DFT results

compound & space group & case & theory & result \\
\hline
Tl$_2$Se (thallium(I) selenide) & - & sheet & r²SCAN & VBM depth below vacuum 4.41 eV \\
Al$_2$Cr$_2$CdO$_7$ & C2/c & - & PBE+U & unit-cell parameter a 13.05 Å; b 9.849 Å; c-axis lattice parameter 5.262 Å; angle between the a and c axes of the conventional cell 109.5 ° \\